- wurtzite BeTe: full matrix elements in PBEsol, on HSE06's bands hole mobility from full matrix elements 760 cm²/(V s)
- Li₂MgMn₃GeAs₂ [Cmme, No. 67]: r²SCAN volume 17 Å³ per atom
- LiAl₂VN₄ [Pmn2₁, No. 31]: HSE calculated band gap 3.8 eV
- BaCu₂ [P6/mmm, No. 191]: r2SCAN+rVV10 net moment 0.0 μB per atom
- LuHfZnGa₃Al₁₀ [P4mm, No. 99]: GGA-PBEsol energy of formation -0.2 eV per atom
- Sc2Fe [I4/m], no spin: r²SCAN energy of formation 0.1 eV per atom
- CsRbBiSb [P2₁2₁2₁, No. 19], temperature: 300: Boltzmann equation in r2SCAN+rVV10 mean lattice thermal conductivity in r2SCAN with dispersion forces at 300 K 0.27 W/(m K), lattice thermal conductivity in its worst direction at 300 K by the Boltzmann equation in r2SCAN 0.21 W/(m K), ratio of the best direction's lattice thermal conductivity to the worst's at 300 K by the Boltzmann equation in r2SCAN 1.72, mean width of the phonons, as a share of their frequency, at 300 K by the Boltzmann equation in r2SCAN 4.40 %, share of the lattice thermal conductivity that is tunnelling between modes at 300 K by the Boltzmann equation in r2SCAN 28.00 %
- KInTe₂ [I4/mcm, No. 140]: r²SCAN calculated Kane energy of the transition across the least direct gap 0.00 eV
- GaV₄N₃ [P6₃/mmc, No. 194], spin-orbit: if heavy: linear response in r2SCAN electron-phonon coupling λ in r2SCAN, with any correction for spin-orbit coupling 0.54
- Zr₃O₂ [R3̄c, No. 167]: isotropic Eliashberg theory in r2SCAN superconducting temperature by isotropic Eliashberg theory 0.0 K
- W3MoOs4 [Pmm2]: r²SCAN energy of formation 0.1 eV per atom
- PdPtP₄ [P2₁/c, No. 14]: r²SCAN energy of formation -0.6 eV per atom
- NaSn₂S₄ [Fd3̄m, No. 227]: r2SCAN+rVV10 volume 24 Å³ per atom
- ZnAlAsS [R3m, No. 160]: r²SCAN calculated band gap 1.8 eV
- Bi2Ti2O7 [Fd-3m]: r²SCAN calculated least direct gap 3.06 eV [measured: band gap = 2.8 eV (pyrochlore, approximate)]
- MgGa₂GeN₄ [I4̄, No. 82]: r²SCAN bulk modulus 182 GPa
- perovskite-type CdGeO₃: r²SCAN net moment 0.0 μB per atom
- K2In2TeS3 [C2/c]: r2SCAN+rVV10 energy of formation -1.1 eV per atom
- Sr3BiN [Pm-3m], temperature: 300: r²SCAN lattice thermal conductivity along c at 300 K by the Boltzmann equation in r2SCAN 2.91 W/(m K)
- Hf₂B₂N [P6̄m2, No. 187]: r²SCAN density 12.12 g/cm³, cohesive energy 7.23 eV/atom, states at Fermi level 0.232 per eV per atom
- CsMgF₃ [R3̄m, No. 166]: HSE energy of formation -3.3 eV per atom
- RbTiO(NO₃)₃ [P2₁, No. 4]: HSE calculated band gap 4.5 eV
- Li2CuTaTe4 [P-42m]: r²SCAN volume 33 Å³ per atom
- Rb2Zn2Sb2I [I4/mmm], (001) surface: r²SCAN work function 5.3 eV